Simulation summary

Calculations on CsRh3S5 (C2/m) with r2SCAN yield a conduction-band density-of-states effective mass of 2.8 m_e, a N$_c$ at room temperature of 1.2e+20 per cm³, an energy separation to the next conduction band of 0.11 eV, a m$_h$* of 2.1 m_e, a m*$_{DOS}$,h of 3.9 m_e and an effective density of states in the valence band at room temperature of 1.9e+20 per cm³. Calculations on monoclinic AcGaHfO$_5$ (C2/c) with r2SCAN shifted to the HSE06 gap yield an E$_{onset}$ (direct absorption, α = 1/μm) of 5.65 eV, a theoretical offset of the absorption onset above the band gap of 0.11 eV, an E$_{onset}$ (direct absorption, α = 10/μm) of 6.66 eV, a direct optical absorption coefficient α at λ = 589 nm of 0.00 per μm and an ideal solar cell efficiency η (thickness L = 0.5 μm, direct absorption) of 0.0 %. With r2SCAN+rVV10, we obtain for monoclinic La$_4$SnAsTe$_2$ (P2/m) an occupation n_5d per La atom of 2.0, an occupation n_4f per La atom of 0.2, a La 4f-band center vs. E$_F$ (occupied states) of -1.97 eV, an occupation n_5s per Sn atom of 1.3, a Sn 5s-band center vs. E$_F$ (occupied states) of -6.86 eV and an occupation n_5p per Sn atom of 3.0. Calculations on trigonal Fe$_4$Rh$_2$Pd$_3$ (P$\bar{3}$m1) with r2SCAN yield a formation enthalpy of -0.12 eV atom⁻¹. Calculations on Sc6RuRh5 (Cmmm) with r2SCAN yield an interband imaginary permittivity ε″ at 3 eV of 7.8 and an interband imaginary permittivity ε″ at 5 eV of 14. With r2SCAN, we obtain for the 119Sn Mössbauer spectrum of Sr3Au6Sn5 (Pmmn) an average isomer shift relative to CaSnO$_3$ or SnO$_2$ of 2.06 mm/s. Calculations on Tl2PbBr2F2 (I4/mmm) with r2SCAN with spin–orbit coupling yield a spin splitting of the valence band of 0.00 meV, a valence-band spin-splitting coefficient α of 0.00 eV Å, a spin-splitting energy ΔE (CB) of 0.00 meV and a conduction-band spin-splitting coefficient α of 0.00 eV Å. Calculations on tetragonal ZnCrN$_2$ (I$\bar{4}$2d) with r2SCAN yield a real dielectric function ε$_1$(633 nm) of 3.9 and an ε$_2$ at 633 nm of 9.6.